Compound; Case; Functional; Remark; Result
interstitial H near the interface of monoclinic HfO2(001) on amorphous SiO2; 3.4 Å into the amorphous SiO2 from interface 2, bonded to 1 O at charge +1, bonded to 1 Si at charge -1; HSE06; "one site in one model; its depth differs with its charge"; "net spin polarization N↑ − N↓ in charge state +1 0.00 μ_B; length of the shortest bond formed by the H atom, with O, charge state +1 0.977 Å; IAO charge on the hydrogen atom (q = +1) 0.40 e"
gaseous Ti(OMe); name: methoxotitanium; CCSD(T)//ωB97X-D3(BJ); "not checked against measurements; a ground state's spin is unsure"; "vertical ionization potential 6.38 eV; adiabatic ionisation energy 6.00 eV; E(neutral) − E(anion) with both at the neutral equilibrium geometry 0.82 eV; adiabatic electron affinity (AEA) 0.88 eV"